a shorted capacitor of polar (Pca21) Hf0.5Zr0.5O2 (111) between Ru(0001) electrodes, 6 cation planes thick, ordered alloy, hcp Ru strained to fit the film, abrupt single-domain model, polarization counted from cubic fluorite, with 1/4 O removed for each outermost cation at its top interface, polarized away from the top interface / r2SCAN+rVV10 (remark: the same calculation in HSE06 missed its lab check) / electron barrier height for polarization directed away from the interface: 1.67 eV / electron barrier Φ_e at the interface with positive bound polarization charge: 2.04 eV / hole barrier height for polarization directed away from the interface: 2.91 eV / hole injection barrier at the electrode to which the polarization points: 2.54 eV
water interstitial (H2O or 2 OH) in amorphous In-Ga-Zn oxide of atomic ratio In:Ga:Zn = 1:2:1 / DFT (r2SCAN) (remark: a learned potential made the glass; not checked against measurements, and a related check on crystals missed) / standard deviation over sites beside voids of the energy as two hydroxyls less that as the whole molecule: 0.24 eV
adsorbed HCl on Ir(111) with preadsorbed CO at 5.8 per nm², 1.03 nm² cell / r2SCAN+rVV10//rev-vdW-DF2 (remark: the same calculation in rev-vdW-DF2 missed its lab check on clean surfaces) / adsorption energy (negative values indicate binding): -0.35 eV
PCl₃ adsorbed on the clean RuAl(110) surface, coverage 1.00 per nm², reacted: split into P (on Al and Ru) and 3 × Cl (on Al and Ru), 3 P-Cl bonds opened / r2SCAN+rVV10 (remark: this method missed its lab check; other products may be lower) / reactive adsorption energy relative to the gas-phase molecule (negative = exothermic): -6.50 eV
tBuOH adsorbed on Si0.5Ge0.5(100)-(2×1), with one H on each dimer atom, coverage 0.82 per nm², intact / ωB97M-V//r2SCAN+rVV10 (remark: not checked against measurements; one random arrangement of the alloy; at best metastable, as a reacted form is lower in r2SCAN+rVV10) / E_ads (negative for stable adsorption): -0.41 eV
TiF₄ on Si-terminated C54 TiSi₂(111) with 17.6 preadsorbed Ti atoms per nm², 1.36 nm² cell / optB88-vdW//rev-vdW-DF2 (remark: the same calculation in rev-vdW-DF2 missed its lab check on clean surfaces; the program warned about an electronic state) / adsorption energy (negative values indicate binding): -4.72 eV
atomic N adsorbed on hydroxylated bixbyite Y2O3(111), with 3.1 bridging OH per nm², coverage 0.52 per nm² / RPBE-D3//r2SCAN+rVV10 (remark: not checked against measurements; a bond of the surface opens) / E_ads (negative for stable adsorption): -1.95 eV / adsorption energy using one-half the total energy of free N₂ as the zero: 3.10 eV
the gas-phase dissociation Hf(MeCp)(NMe2)3 → Hf(NMe2)3 + MeCp / ωB97M-V//ωB97X-D3(BJ) (remark: not checked against measurements) / ΔE_diss(0 K): 4.42 eV
ZrCl₄ adsorbed on bare θ-TaN(0001), ending in Ta, coverage 1.12 per nm², intact / r2SCAN+rVV10 (remark: partly dissociated, with a bond stretched by over 18%; the surface is metastable, as it has a lower form; at best metastable, as a reacted form is lower in r2SCAN+rVV10) / net QTAIM charge of the adsorbate: -1.44 e / work function change upon adsorption: -0.53 eV
tetragonal dititanium nitride (P4₂/mnm, tetragonal), one C atom captured by the Ti monovacancy, C next to 6 Ti and 1 N, including the vacancy's formation, C taken from diamond, removed Ti referred to the pure element / DFT (r2SCAN) (remark: not checked against measurements) / heat of solution without zero-point correction: 3.10 eV
pristine TiN(100), reaction benzaldehyde → C7H5O* + H* (by C-H scission, on the surface's metal atoms), 1.16 nm² cell / r2SCAN+rVV10 (remark: this method missed its lab check on barriers) / reaction barrier from the adsorbed state: 1.93 eV / transition-state energy referenced to the reactants at infinite separation: -0.41 eV
alpha-quartz SiO2 (P3221), Mg on Si's site, in its lowest form at each charge / hybrid DFT (HSE06) (remark: the supercell may bias an open shell's anisotropy; not checked against measurements) / lowest eigenvalue of the elastic dipole tensor in charge state -1, with the Fermi level at the VBM (positive for lattice expansion): 0.3 eV / middle eigenvalue of the elastic dipole tensor, charge state -1, E_F at the valence band maximum (positive for lattice expansion): 1.6 eV / highest principal component of the elastic dipole tensor, P_max (charge state -1, Fermi level at the valence band maximum, positive for expansion of the host): 7.2 eV